DFT results

- BaSnBi₂ intermetallic in Cmcm: r2SCAN+rVV10 C11 43.5 GPa, C12 30.4 GPa, C13 37.6 GPa, C22 58.7 GPa, C23 28.3 GPa, C33 54.5 GPa
- YbNiGe (ytterbium nickel germanide) in Pnma: r²SCAN V_zz at the Ni nucleus 3.06 ×10²¹ V/m², EFG asymmetry parameter η at the Ni site 0.17, Ni quadrupolar coupling constant C_Q (absolute value) 12.0 MHz, max. NQR freq. (Ni) 6.02 MHz, V_zz at the Ge nucleus 5.87 ×10²¹ V/m², EFG asymmetry parameter η at the Ge site 0.32
- PtCu₃Zn intermetallic in C2/m: r²SCAN theoretical electronic band gap E_g with SOC included 0.00 eV
- Ba₂MgPd₄In₃ intermetallic in P-4m2: r²SCAN bare intraband plasma frequency ħω_p 4.39 eV, lowest bare plasma energy over all polarisations 3.68 eV, energy of the lowest plasmon mode 9.47 eV, localised surface plasmon Q factor (−ε_1/ε_2) for 633 nm light 0.93, fraction of incident sunlight absorbed by an opaque specimen 34 %, fraction of daylight transmitted by a 10-nm-thick film 45 %
- Nb₂Co₃Ga₂ intermetallic in R3m: r²SCAN electronic density of states at the Fermi level N(E_F) 0.23 per eV per atom
- Pu2Te4O11Cl2 in P-1: r2SCAN+U formation energy -1.89 eV atom⁻¹
- ZnGa₅O₈ (zinc gallium oxide) in F-43m: r²SCAN absorption cross section per unit volume of a small sphere in water from 400 to 700 nm 6.1 μm²/μm³, absorption cross section per unit volume of a small sphere in water from 700 to 1350 nm 29 μm²/μm³
- Nb2 Se8 Te1 in I422: r2SCAN+rVV10 Drude plasma energy ħΩ_p 1.00 eV, √⟨v_F²⟩ 3.33 ×10⁵ m/s, ρ_0λ product 187 ×10⁻¹⁶ Ω m², lowest plasma frequency ω_p 0.38 eV, largest principal value of ω_p 1.64 eV, resistivity–mean free path product along the best axis 71.6 ×10⁻¹⁶ Ω m²
- Cu4 Na1 O12 Te2 Tl3 in C2/m: r²SCAN cell volume per atom 14.0 Å³ per atom
- RbCuCl₃ (rubidium copper chloride) in Pbcn: r2SCAN+U+rVV10 V_zz at the Rb nucleus 2.72 ×10²¹ V/m², EFG asymmetry parameter η at the Rb site 0.18, Rb quadrupolar coupling constant C_Q (absolute value) 8.76 MHz, max. NQR freq. (Rb) 4.41 MHz, V_zz at the Cu nucleus -15.8 ×10²¹ V/m², EFG asymmetry parameter η at the Cu site 0.31
- Mn4Ir2GaSi in P-4m2: r²SCAN total magnetic moment per atom 0.12 μB per atom
- Ba₄IrAuI₂ (barium iridium gold iodide) in P2/m: HSE theoretical band-gap energy 0.00 eV